Calculated properties

According to DD-RSH-CAM, HfW2O8 (C2/m) has a theoretical minimum direct band gap of 6.738 eV.
At the GLLB-SC level, BeZnTe2 (R3m) (under biaxial strain of +3% in the (0001) plane) shows a theoretical minimum direct band gap of 2.580 eV.
At the BEEF-vdW level, NaBrF2 (P63/mmc) ([0001] axis strained uniaxially by -1.5%) shows a theoretical minimum direct band gap of 1.661 eV.
According to TPSSh, CsLaO2 (R-3m) has a theoretical minimum direct band gap of 3.578 eV.